polar orthorhombic (Pca21) HfO2 with Ti on 12.5% of the cation sites, stress-free, one quasi-random Hf28Ti4O64 cell, uniform polarization reversal with oxygen crossing the cation planes, through Pbcm
functional: r²SCAN
remark: the same calculation in r2SCAN+rVV10 missed its lab check; real films switch at far lower fields
intrinsic coercive field from the path's steepest slope (forward): 15.9 MV/cm
intrinsic coercive field from the path's steepest slope (backward): 15.8 MV/cm

low-density amorphous InGaZnO4 (4.75 g/cm³), H atom (of a hydroxyl; nearest O at 0.972 and 2.45 Å; its O has Zn at 1.94 Å (which has 4 O), Zn at 2.13 Å (3 O), In at 2.17 Å (6 O)) at interstitial H (charge -1; as a hydroxyl; nearest metals Zn at 2.4 Å, In at 2.5 Å, Zn at 2.5 Å, Zn at 2.9 Å and Ga at 3.1 Å)
functional: r²SCAN
remark: such values missed their lab check, which had only other elements; a learned potential made the glass; metals trap two of the electrons, and in HSE06 such forms are almost never as stable as charge +1
quadrupole coupling C_Q of ²H: 0.280 MHz
field-gradient asymmetry η: 0.04

hydroxylated alpha-Al2O3 (0001) carrying 15.3 × 10¹⁴ bridging OH/cm², band of the O-H stretch of hydrogen-bonded OH bonded to two Al (mixed with the O-H stretch of weakly hydrogen-bonded OH bonded to two Al; the highest in wavenumber of 3 such; one mode per cell) at the reacting site after the step O-H* + SiMe3Cl → O-SiMe3* + HCl, cell covering 1.4 square nanometres
functional: r2SCAN+rVV10
remark: such values missed their lab check in r2SCAN+rVV10; the product may have lower forms; rough for a hydrogen-bonded group
anharmonic wavenumber (Morse estimate): 3646 cm-1

Fe adatom on a free-standing 1H-WSe2 monolayer containing a single top-layer Se vacancy, activated state for permeation through the membrane
functional: r2SCAN+rVV10
deformation energy of the sheet: 3.30 eV

silicon-I, carbon-vacancy pair (C_{Si}–V_{Si}), lowest formation energy configuration for each q
functional: r²SCAN
remark: the spin is unsure
relaxation volume (charge 0): -28.7 Å³
slope of the formation energy with tensile biaxial strain in the (001) plane (charge 0, minimum over orientations): 174 meV/%
slope of the formation energy with tensile biaxial strain in the (001) plane (charge 0, maximum over orientations): 312 meV/%
slope of the formation energy with tensile strain under uniaxial stress along [110] (charge 0, minimum over orientations): 27 meV/%
slope of the formation energy with tensile strain under uniaxial stress along [110] (charge 0, maximum over orientations): 265 meV/%

180° wall with an (010) wall plane in the polar o-phase (Pca2_1) of Hf0.5Zr0.5O2, with the tetragonal pattern reversed and the polar layers in register, which is locally Pbca, cations ordered in planes that alternate along c, at -1% biaxial strain across the polar axis
functional: LDA on r2SCAN+rVV10 geometries
remark: not checked against measurements
wall energy: -48.3 mJ/m²
barrier for the whole wall to move one step (with oxygen crossing the cation plane): 213.3 mJ/m²

pristine W(110), SiH3(NSi2H6) adsorbed, cell footprint 1.13 nm²
functional: r2SCAN+rVV10
change in the cell's dipole moment on adsorption (positive if its positive end points outward): 0.22 e Å
change in work function on adsorption: -0.36 eV
zero-point correction to the adsorption energy: -0.13 eV
harmonic entropy of adsorption (250 °C, 1 bar): -256 J/(mol K)

wurtzite zinc oxide, zinc-site vacancy (V_{Zn}), total magnetic moment 2 μB for q = 0 and 1 μB for q = -1
functional: HSE
remark: the carrier changes its orbital on the way; from an extrapolated curve; such barriers missed their lab check, and real ones can be far lower
classical capture barrier from the configuration-coordinate curves (hole capture at charge -1): 0.04 eV

polar orthorhombic (Pca21) Hf0.5Zr0.5O2 with Ga on 12.5% of the cation sites and Nb on 12.5% of the cation sites, stress-free, one quasi-random Hf12Zr12Ga4Nb4O64 cell, single domain, axis 1 the long one and 3 along the polarization as counted from fluorite
functional: r²SCAN
remark: not checked against measurements; the polar phase is strongly distorted
piezoelectric constant e31: -4.50 C/m²
piezoelectric constant e32: -3.81 C/m²
piezoelectric constant e15: -0.57 C/m²
piezoelectric constant e24: 0.56 C/m²

N(CH3)2_ads + NH3_ads → HN(CH3)2_ads + NH2_ads over Mo(111)
functional: r2SCAN+rVV10//rev-vdW-DF2
remark: not checked against measurements
reaction energy (each species adsorbed separately): -0.04 eV

CH2CN* → CH2* + CN* reaction on nickel-terminated δ-Ni2Si(100) (axes b < a < c)
functional: RPBE//rev-vdW-DF2
activation barrier from the adsorbed reactant: 1.21 eV

(101) face of alpha-cristobalite SiO2 carrying 4.9 hydroxyls per square nanometre as single silanols, N atom (in C4H14N3Sn; bonded to 2 H and Sn; accepting an H bond from O) of the adsorbed product of the step O-Sn(NMe2)3* + NH3 → O-Sn(NH2)(NMe2)2* + HNMe2 (earlier: Sn(NMe2)4 binds at O-H and loses NMe2 as HNMe2), at a coverage of 0.61/nm²
functional: HSE06 ΔSCF on r2SCAN+rVV10 geometries
remark: not checked against measurements; the product may have lower forms
core-level N 1s binding-energy shift (relative to N bonded to 3 H in gaseous NH3): -0.74 eV

an isolated pair of neutral H and P atoms, lowest electronic state found, relative to the separate atoms
functional: scalar-relativistic PBE0
remark: not checked against measurements
interaction energy (0.05 Å apart): 3137.3 eV
interaction energy (0.07 Å apart): 2019.7 eV
interaction energy (0.1 Å apart): 1217.4 eV
interaction energy (0.125 Å apart): 861.5 eV
interaction energy (0.15 Å apart): 636.9 eV
interaction energy (0.2 Å apart): 382.4 eV

the aqueous cleavage of the B-N bond of B(NH2)(OH)-NHB(NH2)2 (a cluster model of boron nitride) by OH⁻, 3 further explicit waters, etchant at 1 mol/L, associative path
functional: DLPNO-CCSD(T)/CBS//B3LYP-D4 plus ωB97M-V/SMD solvation
remark: this method missed its lab check
Gibbs energy of the reactant complex relative to the separated reactants (25 °C): 23.0 kJ/mol
Gibbs energy of the first transition state relative to the separated reactants (B-O forms, 25 °C): 86.9 kJ/mol
Gibbs energy of the first intermediate relative to the separated reactants (adduct, 25 °C): 42.4 kJ/mol
Gibbs energy of the second transition state relative to the separated reactants (H transfer, 25 °C): 66.1 kJ/mol
Gibbs energy of the second intermediate relative to the separated reactants (adduct, 25 °C): 54.8 kJ/mol
Gibbs energy of the third transition state relative to the separated reactants (B-N breaks, 25 °C): 59.7 kJ/mol

amorphous 2:1:1 indium-gallium-zinc oxide, Ga atom (bonded to 4 O; 3.45 Å from the defect) at an O vacancy (charge 0; the missing O was bonded to 2 In and 2 Zn; nearest metals In at 1.3 Å, In at 1.8 Å, Zn at 2.3 Å, Zn at 2.7 Å and Ga at 3.5 Å)
functional: LAK on r2SCAN geometries
remark: such values missed their lab check; a learned potential made the glass; includes a lasting rearrangement of the glass
quadrupole coupling C_Q of ⁷¹Ga: -29.8 MHz

one Ni atom on free-standing graphene with a six-atom hole (one ring)
functional: r2SCAN+rVV10
remark: not checked against measurements; the atom falls into the opening, which then holds it; leaving the opening costs more
barrier to pass through the sheet from where it lands: 0.00 eV

adsorbed molybdenum cluster of 5 atoms on clean RuAl(110), lowest-energy flat-lying configuration
functional: GGA-PBEsol
shortest Mo-Mo distance within the cluster: 2.28 Å
shortest distance to a surface Ru atom: 2.43 Å
net Bader charge on the cluster: -0.08 e
net Hirshfeld spin moment on the cluster: 0.0 μB
adhesion energy against the free cluster frozen in this shape (positive if bound): 16.81 eV

CH2CO* dissociation into CH2* and CO* on Ru(10-11)
functional: RPBE//rev-vdW-DF2
remark: the saddle is mainly another motion than the bond's breaking
activation barrier from the adsorbed reactant: 0.72 eV
energy of the transition state relative to the gas-phase reactant: -0.78 eV

gadolinium-doped HfO2, monoclinic P21/c polymorph, 6.25% cation-site substitution, 1.56% of O sites vacant as compensation, coherent with the (001) plane of the polar phase at +1% biaxial strain, in its own most stable orientation, one SQS supercell (Hf30Gd2O63)
functional: r²SCAN
remark: not checked against measurements
mean static permittivity (at fixed strain): 18.1
static permittivity normal to the film (at fixed strain, with its long axis along the film's normal and its twofold axis in the film's plane): 15.5
mean optical permittivity: 4.51
lowest principal static permittivity (at fixed strain): 15.1
middle principal static permittivity (at fixed strain): 19.4
highest principal static permittivity (at fixed strain): 19.9

pristine W(110) compared to a-SiO2 with a surface OH density of 4.1 per nm², initial uptake of tricarbonyl(trimethylenemethane)ruthenium with no inhibitor, at 10 Pa precursor
functional: transition-state theory on r2SCAN+rVV10 (no better than guessing on published processes)
remark: this method missed its lab check on sticking probabilities; first steps on ideal surfaces, not a film's selectivity; one patch of a glass that a learned potential made; the limits are for a further step that takes 1 s or no time; the reference surface relaxed to a lower form; the slab has a lower form; this approach missed its lab check on selectivity; uptake on W(110) may be too high
lower limit of log10 of the uptake rate on W(110) over that on SiO2 (250 °C): 7.3
lower limit of log10 of the uptake rate on W(110) over that on SiO2 (350 °C): 7.0
upper limit of log10 of the uptake rate on W(110) over that on SiO2 (250 °C): 8.8
upper limit of log10 of the uptake rate on W(110) over that on SiO2 (350 °C): 10.3

thermal ALD of RuSi on Ru/Si-terminated CsCl-type RuSi(110) from RuCp2, then SiCl4, then H2, doses: 10 Pa for 2 s then 100 Pa for 10 s then 100 Pa for 10 s, with 5 s purges
functional: a mean-field microkinetic model on optB88-vdW//rev-vdW-DF2 (worse than guessing on published processes)
remark: this model missed its lab check; growth from the precursor alone may be false; the model has no sink for the precursor's carbon, so any that stays limits growth; no growth of RuSi; that may be false, as this functional puts deposition too far uphill; not yet steady
net Ru growth per cycle (100 °C): 0.00 atoms/nm²
net Si growth per cycle (100 °C): 0.024 atoms/nm²

NH2/NH-terminated β-Si3N4(0001) (6.0 NH2/nm², 6.0 NH/nm²), etch step (*N)2(*NH)Ge(NH2) + HF(g) → (*N)2(*NH)GeF + NH3(g) (HF replacing NH2; Ge in place of the reacting Si atom), computational cell spanning 1.50 nm² in the surface plane
functional: HSE06-D3(BJ)//r2SCAN+rVV10
remark: r2SCAN+rVV10 missed its lab check on barriers; a higher saddle may lie on the way; the saddle covers only a later part of the step
activation barrier (from the adsorbed state): 1.09 eV
transition-state energy (relative to the separated reactants): 0.35 eV

CO2 adsorbed on fluorinated monoclinic HfO2(-111), with 18.3 F per nm², coverage 0.76 per nm², intact
functional: r2SCAN+rVV10
remark: the surface is metastable, as it has a lower form
net Bader charge on the adsorbate: 0.03 e
vacuum level shift on adsorption: -0.25 eV

anatase titanium dioxide, manganese at the titanium position (Mn_{Ti})
functional: r²SCAN
distance from the Mn atom to its nearest neighbour, O (charge +3): 1.67 Å
displacement of the Mn atom from the lattice site (charge +3): 0.23 Å
distance from the Mn atom to its nearest neighbour, O (charge -1): 1.91 Å
displacement of the Mn atom from the lattice site (charge -1): 0.00 Å